Computed values

1. Sc15Os5C19 (Cm, #8): r2SCAN+rVV10 spin polarisation of the current, negative for the minority spin 0.00 %, root-mean-square Fermi velocity 1.93 10⁵ m/s, lowest plasma frequency of any direction 1.05 eV, resistivity times mean free path 40.4 10⁻¹⁶ Ω m², resistivity times mean free path, along the best axis 30.3 10⁻¹⁶ Ω m², resistivity times mean free path, along the worst axis 86.3 10⁻¹⁶ Ω m²
2. NaY2S3 (P63/mmc, #194): DFT-r2SCAN spin polarisation of the current, negative for the minority spin 0.00 %, lowest plasma frequency of any direction 0.96 eV, highest plasma frequency of any direction 3.93 eV, resistivity times mean free path 29.5 10⁻¹⁶ Ω m², resistivity times mean free path, along the best axis 20.3 10⁻¹⁶ Ω m², resistivity times mean free path, along the worst axis 336.7 10⁻¹⁶ Ω m²
3. CaIn3F8 (Pm-3m): r2SCAN+rVV10 spin polarisation of the current, negative for the minority spin 0.00 %, root-mean-square Fermi velocity 3.03 10⁵ m/s, lowest plasma frequency of any direction 2.52 eV, resistivity times mean free path 25.1 10⁻¹⁶ Ω m², resistivity times mean free path, along the best axis 25.1 10⁻¹⁶ Ω m², resistivity times mean free path, along the worst axis 25.1 10⁻¹⁶ Ω m²
4. AlB2-type HfB2: DFT-r2SCAN spin polarisation of the current, negative for the minority spin 0.00 %, lowest plasma frequency of any direction 4.72 eV, highest plasma frequency of any direction 4.92 eV, resistivity times mean free path 21.9 10⁻¹⁶ Ω m², resistivity times mean free path, along the best axis 21.3 10⁻¹⁶ Ω m², resistivity times mean free path, along the worst axis 23.3 10⁻¹⁶ Ω m²
5. NaSrGe2O6 (Fm-3m): r2SCAN+rVV10 spin polarisation of the current, negative for the minority spin -100 %, root-mean-square Fermi velocity 1.94 10⁵ m/s, lowest plasma frequency of any direction 1.79 eV, resistivity times mean free path 33.5 10⁻¹⁶ Ω m², resistivity times mean free path, along the best axis 33.5 10⁻¹⁶ Ω m², resistivity times mean free path, along the worst axis 33.5 10⁻¹⁶ Ω m²
6. Au2Zn3 (Cmcm, #63): r2SCAN+rVV10 spin polarisation of the current, negative for the minority spin 0.00 %, root-mean-square Fermi velocity 12.29 10⁵ m/s, lowest plasma frequency of any direction 6.29 eV, resistivity times mean free path 11.2 10⁻¹⁶ Ω m², resistivity times mean free path, along the best axis 8.8 10⁻¹⁶ Ω m², resistivity times mean free path, along the worst axis 15.1 10⁻¹⁶ Ω m²
7. AuGe (Cmcm, #63): DFT-r2SCAN spin polarisation of the current, negative for the minority spin 0.00 %, lowest plasma frequency of any direction 5.73 eV, highest plasma frequency of any direction 7.11 eV, resistivity times mean free path 12.1 10⁻¹⁶ Ω m², resistivity times mean free path, along the best axis 9.8 10⁻¹⁶ Ω m², resistivity times mean free path, along the worst axis 15.2 10⁻¹⁶ Ω m²
8. TiNiH3 (Cmcm, #63): DFT-r2SCAN spin polarisation of the current, negative for the minority spin 0.00 %, lowest plasma frequency of any direction 3.24 eV, highest plasma frequency of any direction 3.78 eV, resistivity times mean free path 13.4 10⁻¹⁶ Ω m², resistivity times mean free path, along the best axis 12.6 10⁻¹⁶ Ω m², resistivity times mean free path, along the worst axis 14.7 10⁻¹⁶ Ω m²
9. MgTa3N4 (P63/mmc, #194): DFT-r2SCAN spin polarisation of the current, negative for the minority spin 0.00 %, lowest plasma frequency of any direction 2.13 eV, highest plasma frequency of any direction 3.56 eV, resistivity times mean free path 17.0 10⁻¹⁶ Ω m², resistivity times mean free path, along the best axis 13.7 10⁻¹⁶ Ω m², resistivity times mean free path, along the worst axis 33.8 10⁻¹⁶ Ω m²
10. TaMo (Imma): DFT-r2SCAN spin polarisation of the current, negative for the minority spin 0.00 %, lowest plasma frequency of any direction 5.62 eV, highest plasma frequency of any direction 7.06 eV, resistivity times mean free path 8.8 10⁻¹⁶ Ω m², resistivity times mean free path, along the best axis 7.6 10⁻¹⁶ Ω m², resistivity times mean free path, along the worst axis 11.1 10⁻¹⁶ Ω m²
11. Ag2AuGe (Pmm2): DFT-r2SCAN spin polarisation of the current, negative for the minority spin 0.00 %, lowest plasma frequency of any direction 6.05 eV, highest plasma frequency of any direction 7.60 eV, resistivity times mean free path 11.7 10⁻¹⁶ Ω m², resistivity times mean free path, along the best axis 10.4 10⁻¹⁶ Ω m², resistivity times mean free path, along the worst axis 14.4 10⁻¹⁶ Ω m²
12. Sr6Ge5N2 (Pmmn): r2SCAN+rVV10 spin polarisation of the current, negative for the minority spin 0.00 %, root-mean-square Fermi velocity 5.50 10⁵ m/s, lowest plasma frequency of any direction 0.33 eV, resistivity times mean free path 76.2 10⁻¹⁶ Ω m², resistivity times mean free path, along the best axis 27.0 10⁻¹⁶ Ω m², highest plasma frequency 3.18 eV
13. Ba2Nb5V3O11N (Amm2): DFT-r2SCAN spin polarisation of the current, negative for the minority spin 0.00 %, lowest plasma frequency of any direction 2.25 eV, highest plasma frequency of any direction 2.90 eV, resistivity times mean free path 26.6 10⁻¹⁶ Ω m², resistivity times mean free path, along the best axis 23.5 10⁻¹⁶ Ω m², resistivity times mean free path, along the worst axis 35.6 10⁻¹⁶ Ω m²
14. ordered Mg0.25Zn0.75Ag (Im-3m, #229): DFT-r2SCAN spin polarisation of the current, negative for the minority spin 0.00 %, lowest plasma frequency of any direction 8.74 eV, highest plasma frequency of any direction 8.74 eV, resistivity times mean free path 9.4 10⁻¹⁶ Ω m², resistivity times mean free path, along the best axis 9.4 10⁻¹⁶ Ω m², resistivity times mean free path, along the worst axis 9.4 10⁻¹⁶ Ω m²
15. PrPaNi2In (Cmmm, #65): DFT-r2SCAN spin polarisation of the current, negative for the minority spin 0.00 %, lowest plasma frequency of any direction 2.77 eV, highest plasma frequency of any direction 3.39 eV, resistivity times mean free path 17.3 10⁻¹⁶ Ω m², resistivity times mean free path, along the best axis 14.7 10⁻¹⁶ Ω m², resistivity times mean free path, along the worst axis 21.6 10⁻¹⁶ Ω m²
16. PbGeAsO6 (P312, #149): r2SCAN+rVV10 spin polarisation of the current, negative for the minority spin 0.00 %, root-mean-square Fermi velocity 4.17 10⁵ m/s, lowest plasma frequency of any direction 2.59 eV, resistivity times mean free path 24.6 10⁻¹⁶ Ω m², resistivity times mean free path, along the best axis 18.3 10⁻¹⁶ Ω m², resistivity times mean free path, along the worst axis 29.8 10⁻¹⁶ Ω m²
17. K2HfReO6 (R-3m, #166): r2SCAN+rVV10 spin polarisation of the current, negative for the minority spin 100 %, root-mean-square Fermi velocity 2.36 10⁵ m/s, lowest plasma frequency of any direction 0.56 eV, resistivity times mean free path 78.0 10⁻¹⁶ Ω m², resistivity times mean free path, along the best axis 58.2 10⁻¹⁶ Ω m², resistivity times mean free path, along the worst axis 243.1 10⁻¹⁶ Ω m²
18. Sc4Zr5 (R-3m): DFT-r2SCAN spin polarisation of the current, negative for the minority spin 0.00 %, lowest plasma frequency of any direction 1.33 eV, highest plasma frequency of any direction 3.28 eV, resistivity times mean free path 19.3 10⁻¹⁶ Ω m², resistivity times mean free path, along the best axis 13.9 10⁻¹⁶ Ω m², resistivity times mean free path, along the worst axis 82.0 10⁻¹⁶ Ω m²
19. ordered AuCd0.75Zn0.25 (P4/mmm, #123): DFT-r2SCAN spin polarisation of the current, negative for the minority spin 0.00 %, lowest plasma frequency of any direction 8.25 eV, highest plasma frequency of any direction 8.54 eV, resistivity times mean free path 10.1 10⁻¹⁶ Ω m², resistivity times mean free path, along the best axis 9.8 10⁻¹⁶ Ω m², resistivity times mean free path, along the worst axis 10.3 10⁻¹⁶ Ω m²
20. Pt3Si4 (Pnma, #62): DFT-r2SCAN spin polarisation of the current, negative for the minority spin 0.00 %, lowest plasma frequency of any direction 2.81 eV, highest plasma frequency of any direction 4.30 eV, resistivity times mean free path 25.4 10⁻¹⁶ Ω m², resistivity times mean free path, along the best axis 16.7 10⁻¹⁶ Ω m², resistivity times mean free path, along the worst axis 39.4 10⁻¹⁶ Ω m²
21. LiCa4Tl3 (R-3m, #166): DFT-r2SCAN spin polarisation of the current, negative for the minority spin 0.00 %, lowest plasma frequency of any direction 3.24 eV, highest plasma frequency of any direction 3.35 eV, resistivity times mean free path 26.5 10⁻¹⁶ Ω m², resistivity times mean free path, along the best axis 25.3 10⁻¹⁶ Ω m², resistivity times mean free path, along the worst axis 27.2 10⁻¹⁶ Ω m²
22. AgCd3 (Pmmn, #59): DFT-r2SCAN spin polarisation of the current, negative for the minority spin 0.00 %, lowest plasma frequency of any direction 7.83 eV, highest plasma frequency of any direction 8.28 eV, resistivity times mean free path 11.3 10⁻¹⁶ Ω m², resistivity times mean free path, along the best axis 11.0 10⁻¹⁶ Ω m², resistivity times mean free path, along the worst axis 11.8 10⁻¹⁶ Ω m²
23. GeSb2 (P-3m1, #164): r2SCAN+rVV10 spin polarisation of the current, negative for the minority spin 0.00 %, root-mean-square Fermi velocity 9.92 10⁵ m/s, lowest plasma frequency of any direction 5.77 eV, resistivity times mean free path 12.7 10⁻¹⁶ Ω m², resistivity times mean free path, along the best axis 12.1 10⁻¹⁶ Ω m², resistivity times mean free path, along the worst axis 14.4 10⁻¹⁶ Ω m²
24. Ca2AlGeO6 (P21/c, #14): r2SCAN+rVV10 spin polarisation of the current, negative for the minority spin -98 %, root-mean-square Fermi velocity 2.17 10⁵ m/s, lowest plasma frequency of any direction 1.98 eV, resistivity times mean free path 28.0 10⁻¹⁶ Ω m², resistivity times mean free path, along the best axis 26.4 10⁻¹⁶ Ω m², resistivity times mean free path, along the worst axis 29.3 10⁻¹⁶ Ω m²
25. Ta2WRe (P4/mmm, #123): DFT-r2SCAN spin polarisation of the current, negative for the minority spin 0.00 %, lowest plasma frequency of any direction 6.09 eV, highest plasma frequency of any direction 6.48 eV, resistivity times mean free path 11.5 10⁻¹⁶ Ω m², resistivity times mean free path, along the best axis 10.8 10⁻¹⁶ Ω m², resistivity times mean free path, along the worst axis 12.0 10⁻¹⁶ Ω m²
26. PtAu4 (I4/m, #87): DFT-r2SCAN spin polarisation of the current, negative for the minority spin 0.00 %, lowest plasma frequency of any direction 7.07 eV, highest plasma frequency of any direction 7.29 eV, resistivity times mean free path 10.2 10⁻¹⁶ Ω m², resistivity times mean free path, along the best axis 10.0 10⁻¹⁶ Ω m², resistivity times mean free path, along the worst axis 10.7 10⁻¹⁶ Ω m²
27. Zn3In (P63/mmc): r2SCAN+rVV10 spin polarisation of the current, negative for the minority spin 0.00 %, root-mean-square Fermi velocity 13.86 10⁵ m/s, lowest plasma frequency of any direction 9.42 eV, resistivity times mean free path 7.7 10⁻¹⁶ Ω m², resistivity times mean free path, along the best axis 7.3 10⁻¹⁶ Ω m², resistivity times mean free path, along the worst axis 7.9 10⁻¹⁶ Ω m²
28. Mo2F (P-3m1, #164): DFT-r2SCAN spin polarisation of the current, negative for the minority spin 0.00 %, lowest plasma frequency of any direction 2.81 eV, highest plasma frequency of any direction 8.89 eV, resistivity times mean free path 5.4 10⁻¹⁶ Ω m², resistivity times mean free path, along the best axis 3.9 10⁻¹⁶ Ω m², resistivity times mean free path, along the worst axis 27.1 10⁻¹⁶ Ω m²
29. Lu3Pd8Sb4 (Fm-3m, #225): DFT-r2SCAN spin polarisation of the current, negative for the minority spin 0.00 %, lowest plasma frequency of any direction 2.64 eV, highest plasma frequency of any direction 2.64 eV, resistivity times mean free path 25.6 10⁻¹⁶ Ω m², resistivity times mean free path, along the best axis 25.6 10⁻¹⁶ Ω m², resistivity times mean free path, along the worst axis 25.6 10⁻¹⁶ Ω m²
30. Ti3S4 (P-3m1, #164): DFT-r2SCAN spin polarisation of the current, negative for the minority spin 0.00 %, lowest plasma frequency of any direction 2.15 eV, highest plasma frequency of any direction 2.22 eV, resistivity times mean free path 20.1 10⁻¹⁶ Ω m², resistivity times mean free path, along the best axis 18.8 10⁻¹⁶ Ω m², resistivity times mean free path, along the worst axis 20.8 10⁻¹⁶ Ω m²
31. Te3Se4 (C2/c): r2SCAN+rVV10 spin polarisation of the current, negative for the minority spin 0.00 %, root-mean-square Fermi velocity 4.67 10⁵ m/s, lowest plasma frequency of any direction 1.61 eV, resistivity times mean free path 39.2 10⁻¹⁶ Ω m², resistivity times mean free path, along the best axis 22.4 10⁻¹⁶ Ω m², resistivity times mean free path, along the worst axis 86.6 10⁻¹⁶ Ω m²
32. LiAg2Ge (Fm-3m, #225): DFT-r2SCAN spin polarisation of the current, negative for the minority spin 0.00 %, lowest plasma frequency of any direction 6.81 eV, highest plasma frequency of any direction 6.81 eV, resistivity times mean free path 11.8 10⁻¹⁶ Ω m², resistivity times mean free path, along the best axis 11.8 10⁻¹⁶ Ω m², resistivity times mean free path, along the worst axis 11.8 10⁻¹⁶ Ω m²